Simulation summary

We ran r2SCAN on orthorhombic YCu2GaAl (Imm2) and found that its 4d-projected local density of states at the Fermi level per eV per yttrium atom is 0.88, its 3d-projected local density of states at the Fermi level per eV per copper atom is 0.14, its 4s-projected local density of states at the Fermi level per eV per gallium atom is 0.030, its 4p-projected local density of states at the Fermi level per eV per gallium atom is 0.50 and its 3p-projected local density of states at the Fermi level per eV per aluminum atom is 0.41.
We ran r2SCAN on orthorhombic Ti3Ir2CuGaAl2 (Amm2) and found that its Cu-site Vzz is 2.17 ×10²¹ V/m², its EFG asymmetry parameter η at the Cu site is 0.35, its magnitude of CQ(Cu) is 11.6 MHz, its max. NQR freq. (Cu) is 5.90 MHz, its Ga-site Vzz is 5.99 ×10²¹ V/m² and its EFG asymmetry parameter η at the Ga site is 0.59.
When tetragonal Fe2Ni5Al (I4/mmm) is calculated with r2SCAN, the average atomic basin volume of iron from Bader analysis is 10.5 Å³, the average atomic basin volume of nickel from Bader analysis is 12.5 Å³ and the average atomic basin volume of aluminum from Bader analysis is 5.2 Å³.
When monoclinic Sr6Te3SeS2 (C2/m) is calculated with r²SCAN+rVV10, the elastic stiffness C46 is 10.4 GPa.
When tetragonal Zr2TaC3 (I4/mmm) is calculated with r2SCAN, the lightness in the CIE L*a*b* color space is 67, the color coordinate a* is -4, the b* coordinate in CIELAB colour space is -3 and the C*ab is 5.
We ran r²SCAN+rVV10 on tetragonal Y2Fe (I4/mmm) and found that its energy width ΔE of the hyperbolic window is 0.00 eV and its average interband ε₂ between 800 and 2500 nm is 31.
We ran r²SCAN+rVV10 on cubic Th6IrCl15 (Im-3m) and found that its E_hull is 6 meV per atom, its E_coh per atom is 5.28 eV atom⁻¹, its mass density is 4.97 g/cc and its ΔHf (incl. SOC) is -2.303 eV atom⁻¹.
We ran r²SCAN+rVV10 on trigonal ThSnI6 (P-31c) and found that its E_hull is 39 meV per atom, its E_coh per atom is 3.35 eV atom⁻¹, its mass density is 5.32 g/cc and its ΔHf (incl. SOC) is -1.017 eV atom⁻¹.
We ran r2SCAN on tetragonal TaAgAl2 (P4/mmm) and found that its R(450 nm) is 50 %, its R(550 nm) is 50 %, its R(633 nm) is 53 % and its R(650 nm) is 54 %.
When tetragonal SrCa2Mg (P4/mmm) is calculated with r2SCAN, the ΔHf is -0.02 eV atom⁻¹.
We ran r²SCAN shifted to the HSE06 gap on orthorhombic Rb5Tl3O (Cmcm) and found that its calculated E_onset − Eg is 0.46 eV, its direct absorption onset at α = 10 μm⁻¹ is 1.01 eV, its direct absorption coefficient at 589 nm is 59 per μm and its η_max of an ideal 0.5 μm thick solar cell (direct transitions only) is 5.7 %.
When orthorhombic SrPtBi (Pnma) is calculated with r²SCAN+rVV10, the absorptive part of the interband relative permittivity at 3 eV is 13 and the absorptive part of the interband relative permittivity at 5 eV is 6.4.
When Cs2Li2TiTe4 (C222) is calculated with r²SCAN+rVV10, the elastic stiffness C44 is 11.3 GPa, the elastic stiffness C55 is 8.1 GPa and the elastic stiffness C66 is 11.3 GPa.
When zavaritskite (BiOF) is calculated with r2SCAN, the DOS effective mass md* of the conduction band is 0.51 m₀, the effective density of states for electrons at T = 300 K is 9.3e+18 per cm³, the CB1–CB2 separation is 1.14 eV, the effective mass (holes) is 2.7 m₀, the density-of-states mass md* for holes is 8.2 m₀ and the valence-band effective DOS at 300 K is 5.9e+20 per cm³.
When monoclinic Cs2Li2PbBr6 (C2/m) is calculated with r²SCAN+rVV10, the valence-band hole effective mass at an angle of 2° to c is 1.1 m₀, the b-axis hole mass mh,b is 1.3 m₀ and the m* of holes at 2° from the normal to (100) is 14 m₀.
When Y12Fe6Al (Im-3) is calculated with r2SCAN, the shortest Fe–Fe distance is 2.19 angstrom, the nearest-neighbour bond length d(Y–Fe) is 2.78 angstrom and the nearest-neighbour bond length d(Y–Al) is 3.45 angstrom.
When triclinic C18H15AlCl3P (P-1) is calculated with r²SCAN+rVV10, the hole effective mass along a direction 16° from [01−1] is 11 m₀, the hole effective mass along a direction 14° from [011] is 17 m₀ and the m* of holes at 4° from the normal to (100) is 26 m₀.
When NbGa (Cmcm) is calculated with r2SCAN, the Nb 4d orbital occupancy per atom is 4.3, the occupied Nb 4d band center relative to the Fermi level is -2.21 eV, the Ga 4s orbital occupancy per atom is 0.9, the occupied Ga 4s band center relative to the Fermi level is -7.50 eV, the Ga 4p orbital occupancy per atom is 2.2 and the occupied Ga 4p band center relative to the Fermi level is -3.42 eV.
We ran r2SCAN on SrPd2Al (P63/mmc) and found that its Bader partial charge averaged over Sr sites is 1.39 e, its Bader partial charge averaged over Pd sites is -1.43 e and its Bader partial charge averaged over Al sites is 1.47 e.
When monoclinic CsAuPSeS2 (C2/m) is calculated with r²SCAN with spin–orbit coupling, the spin splitting of the valence band is 0.00 meV, the VB spin-splitting coefficient α is 0.00 eV Å, the spin splitting ΔCB is 0.00 meV and the coefficient α of the linear-in-k spin splitting in the conduction band is 0.00 eV Å.
We ran r2SCAN on the 193Ir Mössbauer resonance in cubic Sc4IrAg (F-43m) and found that its δ(Ir) relative to metallic Ir is 2.84 mm/s.
When orthorhombic Ba7PS5 (Cmcm) is calculated with r²SCAN+rVV10, the DOS at EF is 0.25 per eV per atom.
When C17H19NO2 (Cc) is calculated with r²SCAN+rVV10, the atomic volume is 8.8 Å3/atom.
We ran r2SCAN on trigonal Co2NiGa3 (P-3m1) and found that its Bader partial charge averaged over Co sites is -0.26 e, its Bader partial charge averaged over Ni sites is -0.41 e and its Bader partial charge averaged over Ga sites is 0.31 e.